{"compound": "magnesium at a Σ3 (112)[1-10] symmetrical tilt grain boundary in face-centered cubic iridium", "system": "with 1.38 solute atoms per square nanometre", "method": "PBEsol", "remark": "the same calculation in r2SCAN missed its lab check", "impurity segregation energy at its preferred segregation site, relative to its preferred site in bulk iridium (negative if bound) [eV]": -0.09}